Formula & System & Theory & Remark & Internuclear distance of the oxygen-silicon bond [angstrom] & Surface–adsorbate O–Si bond length [angstrom] \\
\hline
amorphous SiO2 surface at a coverage of 4.1 OH per nm² & surface O atom (bonded to Si, and to Si of the adsorbate; 0.4 Å below the adsorbate-free surface's top heavy atom) beside the adsorbed product of the step O-H* + Si2H6 → O-SiH3* + SiH4, adsorbed at an areal density of 0.69/nm² & r2SCAN+rVV10 & one small patch, and a learned potential made the glass; the surface is metastable, as it has a lower form; the product may have lower forms & 1.61 & 1.64 \\